{"formula": "monoclinic Zr₂CoGa", "sg": "P2₁/m, no. 11", "xc": "PET-OMat-S (machine-learned potential)", "remark": "doubtful: it relaxed to a cell whose proportions differ from the given one's by over 8%", "volume per atom [A^3/atom]": 18.0}
{"formula": "hexagonal FeCo₅", "sg": "P6̄2m, no. 189", "xc": "GGA-PBEsol", "volume per atom [A^3/atom]": 10.5}